DFT results

compound, symmetry, case, functional, remark, ledge formation energy per edge repeat unit [meV], step formation energy β per unit length [meV/Å]
Mo (molybdenum), No. 229, "[0-11]-oriented step edge, as found on vicinal surfaces inclined toward (100), on the (211) face, obtained from the unreconstructed stepped (833) surface with single-layer steps and 9.9 Å terraces", PBEsol, "the same calculation in r2SCAN+rVV10 missed its lab check; depends on the convention for the terraces' area, here their perpendicular projection", 465, 105.1